compound; symmetry; system; method; result
(001)-oriented L10-ordered MnGa surface; -; slab: large; learned potential, on a structure that it relaxed and DFT didn't; "machine-learning force field (MLFF) adsorption energy ΔE_ads of N at a geometry relaxed only with the MLFF -1.16 eV; machine-learning force field (MLFF) adsorption energy ΔE_ads of O at a geometry relaxed only with the MLFF -1.09 eV; adsorption energy of N relative to that of O from a machine-learned potential, on a structure relaxed with that potential rather than DFT -0.08 eV"
(001)-oriented Mo2NiP surface; C2/m, #12; slab: large; learned potential, on a structure that it relaxed and DFT didn't; "machine-learning force field (MLFF) adsorption energy ΔE_ads of N at a geometry relaxed only with the MLFF -1.77 eV; machine-learning force field (MLFF) adsorption energy ΔE_ads of O at a geometry relaxed only with the MLFF -1.76 eV; adsorption energy of N relative to that of O from a machine-learned potential, on a structure relaxed with that potential rather than DFT -0.01 eV"
(131)-oriented TmZrNi8As4 surface; Cmmm, #65; -; learned potential, on a structure that it relaxed and DFT didn't; machine-learning force field (MLFF) adsorption energy ΔE_ads of N at a geometry relaxed only with the MLFF -0.30 eV